Calculations on B on Si's site next to interstitial Cr in diamond cubic Si (Fd-3m) (charge 0, spin 5/2, about C3v symmetry, nucleus: Si with 4 Si at 2.34 to 2.46 Å and 1 Cr at 2.48 Å, 2.48 Å from the atom with the most spin, mean of 3 alike) with PBEsol on HSE06 geometries (remark: the isotropic part lacks core polarization) yield a ²⁹Si a_iso of 3.78 MHz and a ²⁹Si dipolar hyperfine coupling T (A∥ = a_iso + 2T) of -1.12 MHz.
Calculations on substitutional Zn on the Ag site at the maximum of the generalized stacking fault energy (GSFE) curve for 1/6[11-2] slip on the (111) plane in cubic silver (Fm-3m, cubic) with r2SCAN (remark: not checked against measurements) yield a segregation energy at the site closest to the fault plane (negative = bound) of -0.005 eV and a Δγ per 1% of sites (dilute random solution estimate) of -0.3 mJ/m².
With rev-vdW-DF2//r2SCAN+rVV10, we obtain for the reaction Hf* + 4 F* + 4 Hhfac(g) → Hf vacancy + Hf(hfac)4(g) + 4 HF(g) at a top Hf atom (originally bonded to already come out onto the surface, 6.3 Å from its site, and has 6 F) on F-terminated m-HfO2(-111) (18.3 F nm⁻²) (in a rebuilt form of the surface, 1.31 nm² cell) (remark: r2SCAN+rVV10 missed its lab check on which materials etch; the surface has many rebuilt forms, and lower ones may exist; the surface is metastable, as it has a lower form) an overall reaction energy, normalized per atom removed of 1.95 eV.
With scalar-relativistic CCSD(T), we obtain for an isolated pair of neutral He and Pt atoms (lowest electronic state found, classical scattering by the repulsive part of the potential, by centre-of-mass energy) (remark: not checked against measurements) a cross section for momentum transfer at an energy of 100 eV of 1.66 Å², a cross section for momentum transfer at an energy of 300 eV of 0.905 Å², a cross section for momentum transfer at an energy of 1000 eV of 0.400 Å² and a cross section for momentum transfer at an energy of 3000 eV of 0.161 Å².
With PBE0-D3(BJ)//ωB97X-D3(BJ), we obtain for the gas-phase dissociative ionization e⁻ + Sc(MeCp)2 → Sc(MeCp)⁺ + MeCp + 2 e⁻ (remark: not checked against measurements) a reaction threshold energy from thermochemistry at 0 K of 9.69 eV.
With rev-vdW-DF2//r2SCAN+rVV10, we obtain for the reaction Ga* + 3 F* + 2 pyridine(g) → Ga vacancy + GaF3(py)2(g) (py = pyridine) at a top Ga atom (originally bonded to 3 F and 2 O) on fluorine-passivated β-Ga2O3(010) with 11.6 fluorine atoms per nm² (1.37 nm² cell) (remark: not checked against measurements; the surface is metastable, as it has a lower form) an overall reaction energy, normalized per atom removed of 1.52 eV.
Calculations on dimethylaluminum chloride on clean AlN(10-10) (coverage 1.08 per nm², reacted: split into AlCH3Cl (on Al and N) and CH3 (on Al), 1 Al-C bond opened) with r2SCAN+rVV10 (remark: not checked against measurements; counts from the monomer, though the vapour can be largely dimers; other products may be lower) yield a reactive adsorption energy from the gas (negative if exothermic) of -3.80 eV.
With r2SCAN with HSE06 band edges, we obtain for As_O in tetragonal hafnium silicate (I41/amd, tetragonal) (in the growth that favours it most, with chemical potentials relative to the elements of 0 eV for As and -4.47 eV for O) (remark: an unsure finite-size correction; not converged with the cell's size; not checked against measurements) a formation energy (charge +5, Fermi level at VBM) of -8.17 eV.
With PBEsol on HSE06 geometries, we obtain for Mg_In-F_O in cubic indium oxide (charge +1, spin 1/2, on the In site with 6 O at a mean 2.18 Å, about C1 symmetry, nucleus: Mg with 5 O at 2.07 to 2.22 Å and 1 F at 2.14 Å, part of the defect, 2.22 Å from the atom with the most spin) a ²⁵Mg quadrupolar coupling constant CQ of 6.28 MHz and a site spin magnetisation (Voronoi-cell integration) of -0.003 electrons.
With r2SCAN+rVV10, we obtain for a substrate-free HfO2 film with a thickness of 4 cation layers, cut parallel to the (011) plane of the polar Pca21 crystal (polar axis c, bare) (remark: not checked against measurements; it may have no barrier to the lower form; only metastable) a vacuum level of the positively polarized surface relative to the negatively polarized surface of -0.68 eV.
Calculations on ZrO2:(Sc,Ta) in the polar Pca2₁ phase, on 12.5% and 12.5% of cation sites respectively (stress-free, one quasi-random Zr24Sc4Ta4O64 cell, uniform polarization reversal with the polar and spacer layers swapping roles) with r2SCAN+rVV10 yield an average relative displacement of anions and cations on polarization reversal of 0.572 angstrom and an effective charge of an anion over its travel of -1.97 e.
With r2SCAN+rVV10, we obtain for a surface Ti atom (bonded to H and 8 Si, and to C of the adsorbate; 0.1 Å above the adsorbate-free surface's top heavy atom) beside intact adsorbed InMe3 on bare TiSi2 (001) substrate (C54 phase) (coverage 0.64 per nm²) (remark: the thin slab distorts; the surface is metastable, as it has a lower form; at best metastable, as a reacted form is lower) a Ti–H bond length of 2.14 angstrom, a Ti-Si bond length (min) of 2.63 angstrom, a maximum bond distance r_max(Ti–Si) of 2.99 angstrom and a bond length between surface Ti and adsorbate C of 2.29 angstrom.